First-principles data

Na2Ba2O3 (R-3m), (0001)-oriented surface | band alignment in G0W0 (on r2SCAN's bands) (remark: about 0.6 eV more on a face of like energy) | G0W0 ionization potential of the most stable surface: 3.94 eV | G0W0 electron affinity: -0.81 eV